DFT results

AgPaCl6 (C2/m, No. 12)
functional: r²SCAN+rVV10 shifted to the HSE06 gap
E_onset (direct absorption, α = 1/μm): 3.26 eV
calculated absorption onset energy minus bandgap: 0.29 eV
E_onset (direct absorption, α = 10/μm): 3.32 eV
direct-transition absorption coefficient α(589 nm): 0.00 per μm
photovoltaic efficiency limit of a 0.5 μm film from direct optical transitions: 2.5 %